First-principles data

Compound, Space group, Case, Method, Remark, Surface energy [J/m2]
MnGeP2, I-42d, (100) surface, DFT-r2SCAN, -, 1.29
CdCu2Ga2Hg3Mg2Te10, "C2, No. 5", (100)-oriented surface, r2SCAN+rVV10, -, 0.79
CrFeO3, "R32, No. 155", (11-20)-oriented surface, r2SCAN+U, may be polar, 1.77
CsP2Pd2, "I4/mmm, No. 139", (103)-oriented surface, DFT-r2SCAN, -, 0.44
Ga9Rh2Sc, "I4/m, No. 87", (103)-oriented surface, DFT-r2SCAN, perhaps lowered by a distortion, 0.92
BaBi2Mg, "I4/mmm, No. 139", (103)-oriented surface, r2SCAN+rVV10, -, 0.58
Ga2HgSb4Si, "I-42m, No. 121", (102)-oriented surface, DFT-r2SCAN, -, 0.50
Al4N10ScTi5, "P3m1, No. 156", (0001)-oriented surface, DFT-r2SCAN, -, 2.30